Relaxed structures from a DFT study of the aqueous cleavage of the Si-O bond of SiF3-OAl(OH)2(H2O) (a cluster model of a silicate of Al) by acid hydrolysis with H3O⁺; 3 further explicit waters

They can include metastable forms and fragments. Learned potentials proposed many of the starting structures.

The reactants' complex (1 Al, 3 F, 13 H, 8 O and 1 Si atoms, charge +1, singlet), relaxed in B3LYP-D4 in a continuum of water:
26
pbc="F F F"
O 1.439 -1.566 -0.455
Al 0.59 -0.049 -1.316
O 1.222 -0.46 -2.892
O -1.067 -0.617 -0.701
O 1.34 1.037 -0.137
Si 1.225 2.005 1.076
F 1.409 1.271 2.487
F -0.176 2.757 1.187
F 2.328 3.153 1.069
O 1.317 -1.687 2.21
O -2.67 1.547 -0.836
O -0.334 1.465 -2.184
O -1.272 -2.15 1.378
H 1.276 -2.458 -0.801
H 1.847 -1.194 -2.948
H -1.156 -1.223 0.112
H -1.798 0.052 -0.673
H -1.953 -1.843 1.996
H 1.486 -0.825 2.628
H 1.876 -2.325 2.681
H -3.542 1.552 -1.263
H -2.761 2.1 -0.042
H -1.214 1.727 -1.813
H -0.442 1.392 -3.147
H 1.443 -1.63 0.542
H -0.414 -2.03 1.845

The products' complex (1 Al, 3 F, 13 H, 8 O and 1 Si atoms, charge +1, singlet), relaxed in B3LYP-D4 in a continuum of water:
26
pbc="F F F"
O 2.668 1.217 0.57
Al 1.465 -0.319 0.899
O 0.245 -1.801 1.137
O 2.847 -1.158 1.558
O 0.313 0.746 1.758
Si -1.582 2.203 -0.859
F -0.134 2.823 -1.092
F -1.931 1.381 -2.177
F -2.597 3.428 -0.861
O -1.688 1.339 0.459
O -0.768 -1.705 -2.003
O 1.127 -0.369 -0.924
O -2.222 -1.369 0.303
H 3.568 1.046 0.246
H 0.527 -2.674 0.818
H 0.668 1.563 2.136
H 2.714 -2.056 1.887
H -0.72 -1.695 0.883
H -0.818 1.094 1.057
H -1.143 -1.254 -2.775
H -1.464 -1.662 -1.308
H -2.288 -0.395 0.407
H 1.505 0.27 -1.547
H 0.378 -0.899 -1.386
H 2.34 1.999 0.094
H -3.009 -1.755 0.719

An intermediate (1 Al, 3 F, 13 H, 8 O and 1 Si atoms, charge +1, singlet), relaxed in B3LYP-D4 in a continuum of water:
26
pbc="F F F"
O -2.602 0.55 -1.623
Al -1.056 0.301 -0.616
O -2.131 -0.902 0.445
O -0.22 1.528 -1.778
O 0.16 -0.899 -0.844
Si 1.115 -1.89 0.013
F 1.464 -3.362 -0.611
F 2.568 -1.282 -0.726
F -0.237 -2.63 0.847
O 2.322 1.158 -1.924
O -0.06 0.155 2.902
O -0.886 1.405 0.856
O 1.695 -1.454 1.528
H -3.442 0.087 -1.468
H -2.694 -0.598 1.176
H -0.473 2.464 -1.824
H 0.799 1.454 -1.837
H 2.559 -1.016 1.502
H 2.859 1.785 -1.414
H 2.45 0.286 -1.486
H 0.413 0.695 3.555
H -1.582 -1.667 0.76
H -0.404 2.243 0.752
H -0.569 0.96 1.74
H -2.668 1.08 -2.436
H 0.619 -0.45 2.509

An intermediate (1 Al, 3 F, 13 H, 8 O and 1 Si atoms, charge +1, singlet), relaxed in B3LYP-D4 in a continuum of water:
26
pbc="F F F"
O -1.81 0.08 -1.914
Al -0.856 0.301 -0.22
O -2.088 -0.983 0.556
O 0.199 1.641 -1.059
O 0.337 -0.973 -0.505
Si 1.207 -1.93 0.463
F 1.642 -3.433 -0.021
F 2.747 -1.375 -0.134
F -0.211 -2.668 1.194
O 2.743 1.169 -1.055
O -2.175 1.701 0.142
O -0.204 0.755 1.582
O 1.569 -1.318 1.994
H -1.324 0.268 -2.735
H -2.724 -0.71 1.238
H 3.147 1.197 -1.936
H 0.031 2.58 -0.884
H 2.448 -0.913 2.051
H 1.205 1.492 -1.087
H 2.8 0.228 -0.769
H -2.934 1.793 -0.458
H -1.575 -1.757 0.904
H 0.162 1.645 1.717
H 0.458 0.114 1.947
H -2.293 -0.752 -2.057
H -2.502 1.847 1.046

An intermediate (1 Al, 3 F, 13 H, 8 O and 1 Si atoms, charge +1, singlet), relaxed in B3LYP-D4 in a continuum of water:
26
pbc="F F F"
O 2.44 0.344 -1.039
Al 1.149 -0.866 -0.265
O -0.243 -1.964 0.476
O 2.356 -2.12 -0.22
O 0.831 0.338 1.112
Si 0.378 2.099 1.312
F -0.014 3.708 1.538
F -1.171 1.733 0.939
F 0.751 1.931 2.886
O 1.46 2.44 0.104
O -2.392 -1.029 -1.906
O 0.091 -0.497 -1.723
O -2.534 -0.714 0.815
H 2.263 1.277 -0.726
H -0.379 -2.853 0.113
H 0.671 -0.139 1.944
H 2.117 -2.976 0.159
H -1.147 -1.563 0.657
H 1.518 3.368 -0.173
H -2.884 -0.379 -2.431
H -2.681 -0.896 -0.974
H -3.179 -0.965 1.494
H 0.382 0.093 -2.436
H -0.913 -0.706 -1.828
H 3.372 0.143 -0.854
H -2.244 0.193 1.027

An intermediate (1 Al, 3 F, 13 H, 8 O and 1 Si atoms, charge +1, singlet), relaxed in B3LYP-D4 in a continuum of water:
26
pbc="F F F"
O 0.738 2.064 0.313
Al -0.677 0.746 0.602
O -1.729 1.864 1.497
O 2.926 0.573 0.137
O 0.45 -0.51 -0.312
Si 0.3 -1.776 -1.571
F 0.217 -2.956 -2.762
F -0.143 -0.631 -2.668
F 1.897 -2.061 -1.396
O 0.248 0.151 2.248
O -1.96 -0.683 0.842
O -1.424 1.24 -1.149
O -0.889 -2.502 -0.662
H 0.738 2.826 0.915
H -1.641 2.807 1.312
H 3.448 0.345 0.922
H 3.56 0.652 -0.593
H -0.189 0.386 3.083
H -1.319 -3.274 -1.06
H 1.667 1.713 0.282
H 1.401 -0.294 -0.163
H -2.894 -0.47 0.687
H -2.388 1.335 -1.223
H -1.116 0.741 -1.931
H -1.738 -1.508 0.325
H 0.516 -0.78 2.324

The products' complex (1 Al, 3 F, 13 H, 8 O and 1 Si atoms, charge +1, singlet), relaxed in B3LYP-D4 in a continuum of water:
26
pbc="F F F"
O 3.004 -0.713 0.075
Al 1.233 -0.845 0.048
O -0.694 -1.083 0.111
O 1.175 -1.622 1.852
O 0.892 0.935 0.75
Si -2.796 1.982 1.13
F -3.713 0.966 1.965
F -2.316 3.06 2.215
F -3.836 2.785 0.212
O -1.637 1.305 0.338
O -0.902 1.39 -2.251
O 1.286 -2.694 -0.619
O 1.027 -0.286 -1.787
H 3.384 0.111 0.405
H -1.239 -0.238 0.189
H 1.483 1.639 0.438
H 1.9 -1.399 2.459
H -1.096 -1.635 -0.579
H -0.055 1.268 0.651
H -1.605 1.037 -2.818
H -1.291 1.433 -1.339
H 0.276 0.356 -2.025
H 1.717 -3.363 -0.06
H 1.615 -2.834 -1.523
H 0.349 -1.602 2.365
H 1.838 0.049 -2.202

The reactants' complex (1 Al, 3 F, 13 H, 8 O and 1 Si atoms, charge +1, singlet), relaxed in B3LYP-D4 in a continuum of water:
26
pbc="F F F"
O -0.036 -2.593 -0.993
Al 0.512 -0.675 -0.977
O 0.722 -0.793 -2.748
O -2.527 1.274 0.834
O 0.337 -0.735 0.816
Si 0.248 -0.615 2.353
F -1.24 -0.377 2.9
F 1.097 0.587 2.978
F 0.751 -1.911 3.141
O 2.405 -1.288 -0.742
O 1.101 1.178 -0.857
O -0.23 2.803 0.702
O -1.369 -0.162 -1.119
H 0.208 -3.138 -0.227
H 0.537 -0.001 -3.268
H -1.092 2.35 0.851
H -3.399 1.658 0.646
H -1.822 0.366 -0.406
H 2.88 -1.023 0.062
H 3.001 -1.114 -1.489
H -2.633 0.766 1.655
H 1.262 1.647 -1.69
H 0.162 2.911 1.583
H 0.611 1.814 -0.244
H 0.188 -3.105 -1.787
H -1.674 0.178 -1.974

An intermediate (1 Al, 3 F, 13 H, 8 O and 1 Si atoms, charge +1, singlet), relaxed in B3LYP-D4 in a continuum of water:
26
pbc="F F F"
O 0.901 0.199 -2.761
Al 0.419 -0.364 -1.035
O -1.266 -0.84 -1.818
O 2.182 0.371 -0.537
O -0.344 0.766 0.047
Si -0.629 1.464 1.437
F -0.045 2.925 1.799
F -2.162 2.039 1.111
F -1.118 0.604 2.715
O -3.379 0.288 -0.781
O 1.45 -1.716 2.117
O 0.903 -1.975 -0.521
O 1.258 0.862 2.016
H 1.692 0.718 -2.984
H -1.459 -1.749 -2.097
H 2.173 0.697 0.391
H 2.969 -0.191 -0.635
H 1.333 -0.145 2.166
H -3.919 0.771 -1.426
H -3.05 0.967 -0.16
H 1.238 -1.914 1.163
H -2.108 -0.429 -1.433
H 0.281 -2.697 -0.684
H 0.755 -2.151 2.634
H 0.29 0.197 -3.517
H 1.638 1.302 2.795

An intermediate (1 Al, 3 F, 13 H, 8 O and 1 Si atoms, charge +1, singlet), relaxed in B3LYP-D4 in a continuum of water:
26
pbc="F F F"
O -1.045 0.025 -1.885
Al 0.331 -0.378 -0.765
O 1.6 0.678 -1.84
O 1.828 -0.885 0.339
O -0.031 0.938 0.392
Si -1.236 1.642 1.156
F -0.491 1.651 2.687
F -2.516 0.833 1.766
F -1.415 3.257 1.207
O -0.722 -1.784 0.167
O 0.935 -1.896 -1.919
O 1.508 -0.269 2.864
O -2.221 1.709 -0.499
H -1.861 0.976 -1.169
H 2.381 1.044 -1.391
H 2.222 -1.766 0.25
H 0.838 0.447 2.848
H -1.689 -1.75 0.076
H 1.219 1.398 -2.371
H -0.534 -1.954 1.106
H 0.361 -2.679 -1.952
H 1.168 -1.685 -2.839
H 2.283 0.115 3.303
H -1.483 -0.671 -2.392
H 1.759 -0.662 1.322
H -3.189 1.665 -0.458
